DD-r2SCAN run on wurtzite GaN (space group P63mc), As on N's site next to B on Ga's site, in its lowest form at each charge (remark: not checked against measurements) finished: double donor level (+2/+1) above Ev = 0.56 eV, pressure dependence of the (+2/+1) level above EV, d(ET − EV)/dP = -18 meV/GPa, rate of change with pressure of EC − ET for the (+2/+1) level = 56 meV/GPa
dielectric-dependent range-separated hybrid r2SCAN run on free-standing 2H-WSe2 monolayer with Se at the W site (remark: an unsure charge correction; such values missed their lab check) finished: double acceptor level (-1/-2) above Ev = 2.68 eV, double acceptor level (-1/-2) below Ec = -0.11 eV, position of the -1/-2 defect transition level relative to E_vac = -3.08 eV
r2SCAN with HSE06 band edges run on diamond (C), bromine at a substitutional site (Br_C) (remark: the host's gap may be too narrow) finished: donor level (+1/0) above Ev = 3.04 eV, donor level (+1/0) below Ec = 2.25 eV, acceptor level (0/-1) above Ev = 4.11 eV, acceptor level (0/-1) below Ec = 1.18 eV
HSE06 run on InGaZnO4 (space group P2/m, #10), complex formed by lithium replacing zinc and tungsten replacing indium (Li_Zn–W_In), with its cations ordered, in its lowest form at each charge (remark: not checked against measurements) finished: donor level (+1/0) above Ev = 3.01 eV, pressure dependence of the (+1/0) level above EV, d(ET − EV)/dP = -16 meV/GPa, rate of change with pressure of EC − ET for the (+1/0) level = 39 meV/GPa
HSE06 run on monoclinic ZrO2 (space group P21/c, #14), titanium interstitial (Ti_i) (remark: a lower state may be missing; less sure for a partly filled d or f shell; the host's gap may be too narrow; this method missed its lab check) finished: transition level (+4/+3) above Ev = 2.53 eV, transition level (+4/+3) below Ec = 2.73 eV, triple donor level (+3/+2) above Ev = 3.23 eV, triple donor level (+3/+2) below Ec = 2.03 eV, double donor level (+2/+1) above Ev = 4.10 eV, double donor level (+2/+1) below Ec = 1.17 eV
r²SCAN run on N on O's site in amorphous In-Ga-Zn oxide (In:Ga:Zn = 3:1:1), at an O site originally bonded to Zn at 1.92 Å, In at 2.06 Å, In at 2.08 Å (remark: a learned potential made the glass; not checked against measurements, and a related check on crystals missed; one site in one model) finished: transition level (+1/-1) above Ev = 0.56 eV
DD-r2SCAN run on monoclinic HfO2 (space group P21/c), Tc on Hf's site, net spin 0 μB at charge +3 and 1 μB at charge +2 (remark: the host itself traps this carrier about as well) finished: triple donor level (+3/+2) above Ev = 0.68 eV, triple donor level (+3/+2) below Ec = 5.90 eV
r2SCAN+rVV10 run on single Hf adatom on a freestanding 1T-SnS2 monolayer (remark: the carrier is lower when delocalised; such values missed their lab check) finished: double acceptor level (-1/-2) above Ev = 2.13 eV, double acceptor level (-1/-2) below Ec = -0.18 eV, position of the -1/-2 defect transition level relative to E_vac = -4.98 eV
HSE06 run on alpha-Al2O3 (space group R-3c, #167), ruthenium replacing aluminum (Ru_Al), net spin 2 μB at charge -3 and 1 μB at charge -4, in a metastable form at charge -3 (remark: one charge is never the lowest (negative U); an unsure charge correction) finished: transition level (-3/-4) above Ev = 7.82 eV, transition level (-3/-4) below Ec = 0.29 eV
r²SCAN run on 4H-SiC (space group P63mc), B on C's site, in its lowest form at each charge (remark: not checked against measurements) finished: donor level (+1/0) above Ev = 0.02 eV, pressure dependence of the (+1/0) level above EV, d(ET − EV)/dP = 0 meV/GPa, rate of change with pressure of EC − ET for the (+1/0) level = 2 meV/GPa
DD-RSH-CAM run on diamond-cubic Ge (space group Fd-3m, #227), strontium at a substitutional site (Sr_Ge) (remark: an unsure finite-size correction; not converged with the cell's size; spin-orbit coupling matters here, and is left out; a charge may not be stable; this method missed its lab check) finished: acceptor level (0/-1) above Ev = 0.19 eV, acceptor level (0/-1) below Ec = 0.52 eV, double acceptor level (-1/-2) above Ev = 0.33 eV, double acceptor level (-1/-2) below Ec = 0.38 eV
HSE06 run on beta-Si3N4 (space group P63/m), Tc on Si's site, in its lowest form at each charge (remark: not checked against measurements) finished: acceptor level (0/-1) above Ev = 3.11 eV, pressure dependence of the (0/-1) level above EV, d(ET − EV)/dP = 5 meV/GPa, rate of change with pressure of EC − ET for the (0/-1) level = 9 meV/GPa
G0W0 from r2SCAN + r2SCAN relaxation energies run on HfZrO4 (space group Cmmm), Ta on Hf's site (remark: spin-orbit coupling matters here, and is left out; less sure for a partly filled d or f shell; the carriers may be the host's own; a charge may not be stable; the host's gap may be too narrow; not converged with the cell's size; not checked against measurements) finished: triple acceptor level (-2/-3) above Ev = 5.15 eV
dielectric-dependent range-separated hybrid r2SCAN run on GaS (monolayer, free-standing), defect: V_S (remark: the defect holds the carrier little better than the perfect sheet does; such values missed their lab check) finished: double donor level (+2/+1) above Ev = 0.45 eV, double donor level (+2/+1) below Ec = 3.84 eV, position of the +2/+1 defect transition level relative to E_vac = -6.89 eV
r2SCAN+rVV10+SOC run on La on Mo's site in free-standing monolayer 2H-MoS2 (remark: such values missed their lab check) finished: donor level (+1/0) above Ev = -0.12 eV, donor level (+1/0) below Ec = 1.85 eV, position of the +1/0 defect transition level relative to E_vac = -6.24 eV, acceptor level (0/-1) above Ev = 0.81 eV, acceptor level (0/-1) below Ec = 0.92 eV, position of the 0/-1 defect transition level relative to E_vac = -5.32 eV
r²SCAN run on cadmium interstitial in amorphous Al2O3, mean over cells' lowest sites (remark: not checked against measurements; a learned potential made the glass) finished: transition level (+2/0) above Ev = 2.63 eV
G0W0 from r2SCAN + r2SCAN+rVV10 relaxation energies run on 2H-WS2, strontium replacing tungsten (Sr_W) (remark: not converged with the cell's size; a lower state may be missing; a doubtful quasiparticle; not checked against measurements) finished: double acceptor level (-1/-2) above Ev = 0.90 eV
HSE06 run on rutile GeO2 (space group P42/mnm), In on Ge's site (remark: the host's gap may be too narrow; not checked against measurements) finished: acceptor level (0/-1) above Ev = 0.23 eV, acceptor level (0/-1) below Ec = 3.58 eV
r²SCAN run on c-In2O3, vanadium replacing indium, in its lowest form at each charge (remark: one charge would lose its carrier to a band; not checked against measurements) finished: donor level (+1/0) above Ev = 1.95 eV, pressure dependence of the (+1/0) level above EV, d(ET − EV)/dP = 9 meV/GPa, rate of change with pressure of EC − ET for the (+1/0) level = 25 meV/GPa
HSE06 run on α-quartz SiO2, iridium interstitial (Ir_i), net spin 1 μB at charge 0 and 0 μB at charge -1 finished: acceptor level (0/-1) above Ev = 5.18 eV, acceptor level (0/-1) below Ec = 2.64 eV
DD-r2SCAN run on diamond cubic Si (space group Fd-3m), Mn on Si's site, in its lowest form at each charge finished: donor level (+1/0) above Ev = 0.29 eV, pressure dependence of the (+1/0) level above EV, d(ET − EV)/dP = -3 meV/GPa, rate of change with pressure of EC − ET for the (+1/0) level = -14 meV/GPa; vs experiment: Si (Fd-3m): defect level above the valence band = 0.34 eV (for Mn, donor 0/+, substitutional)
r²SCAN run on monoclinic Ga2O3, osmium replacing gallium (Os_Ga), in its lowest form at each charge (remark: not checked against measurements) finished: double donor level (+2/+1) above Ev = 1.22 eV, pressure dependence of the (+2/+1) level above EV, d(ET − EV)/dP = -2 meV/GPa, rate of change with pressure of EC − ET for the (+2/+1) level = 47 meV/GPa
DD-RSH-CAM run on ordered Sc0.125Al0.875N (space group Cm, #8), oxygen interstitial (O_i), an ordered alloy (remark: a lower state may be missing; this method missed its lab check) finished: donor level (+1/0) above Ev = 1.78 eV, donor level (+1/0) below Ec = 4.23 eV, transition level (0/-2) above Ev = 3.79 eV, transition level (0/-2) below Ec = 2.22 eV
DD-RSH-CAM + a hydrogenic model with r2SCAN's band mass run on AlSb (space group F-43m), Ge on Sb's site (remark: spin-orbit coupling matters here, and is left out; this method missed its lab check) finished: acceptor level (0/-1) above Ev = 0.06 eV, acceptor level (0/-1) below Ec = 1.74 eV